Calculated properties

Formula  Symmetry  System  Theory  Result
MoTe2  -  freestanding sheet, +3% biaxial strain in its plane  Stillinger-Weber (force field)  energy relative to the unstrained cell 20.71 meV/atom; mean in-plane stress, positive in tension 2.812 N/m
In3P2As  P3m1, no. 156  -1.5% biaxial strain in the (0001) plane  r²SCAN  energy relative to the unstrained cell 5.366 meV/atom; mean in-plane stress, positive in tension -2.178 GPa
ordered InTe0.5Se0.5  -  freestanding sheet, +2% biaxial strain in its plane  PET-OMat-S (machine-learned potential)  energy relative to the unstrained cell 5.494 meV/atom; mean in-plane stress, positive in tension 1.078 N/m
ordered Ge0.2Si0.8  R3m, no. 160  -1% biaxial strain in the (10-10) plane  Tersoff (force field)  energy relative to the unstrained cell 2.480 meV/atom; mean in-plane stress, positive in tension -1.948 GPa
W2MoO9  Cmmm, no. 65  +3.6% biaxial strain in the (001) plane, other dimensions held  PET-OMat-S (machine-learned potential)  energy relative to the unstrained cell 50.06 meV/atom; mean in-plane stress, positive in tension 13.33 GPa
ordered Ge0.375Si0.625  Amm2, no. 38  +4.5% biaxial strain in the (001) plane  r²SCAN  energy relative to the unstrained cell 40.86 meV/atom; mean in-plane stress, positive in tension 6.561 GPa
InGaS3  C2/m, no. 12  -2% biaxial strain in the (100) plane  PET-OMat-S (machine-learned potential)  energy relative to the unstrained cell 3.083 meV/atom; mean in-plane stress, positive in tension -1.193 GPa
Cs2ZrF4Br2  P4/mmm, no. 123  +2% uniaxial strain along [001], other dimensions held  GGA-PBEsol  energy relative to the unstrained cell 0.568 meV/atom; uniaxial stress, positive in tension 0.308 GPa